ZrCo5 (F-43m), -1.2% uniaxial strain along [111]
functional: DFT (PBEsol)
density of states within about 0.2 eV of the Fermi level: 1.298 states/eV per atom
spin polarisation near the Fermi level: -71.17 %
largest spin moment on one atom: 1.655 μB
magnetocrystalline anisotropy (positive for an easy axis): -0.020 meV/atom
magnetocrystalline anisotropy per volume (positive for an easy axis): -0.265 MJ/m³
orbital moment of the most magnetic element: 0.072 μB